First-principles data

Ge(100)-(2×1):H with one H per dimer atom, etch step (*Ge)2(*GeH)Ge(OCH3) + HCl(g) → (*Ge)2GeCl(OCH3) + *GeH2 (HCl breaking the Ge-Ge dimer bond), 1.28 nm² slab model by RPBE//r2SCAN+rVV10 (remark: not checked against measurements; a proton is already shared or passed in the adsorbed state) → adsorption energy ΔE_ads of the unreacted species (more negative = more strongly bound) 0.03 eV
reconstructed β-Ga₂O₃(010) surface, free of adsorbates, recoil ejection of Ga from the surface, recoil of an Ga lying 0.29 Å below the topmost atom (4 Ga-O bonds to the surface) at 50° to the outward normal, random open azimuth, 1.37 nm² supercell at 0 K by r2SCAN+rVV10 on r2SCAN geometries (remark: not checked against measurements) → unrelaxed binding energy of Ga (cost of removal as a neutral atom, all atoms fixed) 11.38 eV
a free-standing (100) film of 6 cation layers cut from polar orthorhombic (Pca21) ZrO2, polar axis c, 1×2 cell, bare, doped with 1 Ba for Zr and 1 O vacancy per 51 Å² cell, dopants in the middle layers by one-shot HSE06 on r2SCAN+rVV10 orbitals and geometries (remark: not checked against measurements) → dopant solution energy per Ba atom, rock-salt BaO consumed and monoclinic ZrO₂ released 1.545 eV per Ba
clean (001)-oriented monoclinic HfO₂ surface, C atom (in C3H10NSi; bonded to 3 H and Si; one of 3 alike) of reacted SiMe3(NHSiMe3) (split into C3H10NSi (on Hf) and C3H9Si (on O)), surface coverage 0.95 nm⁻² by PBEsol ΔSCF on r2SCAN+rVV10 geometries (remark: its lab check passed, but had no case like this; the surface is metastable, as it has a lower form; other products may be lower) → C 1s BE (vs. E_vac of the adsorbate-free surface, one-point calibration to experiment) 289.12 eV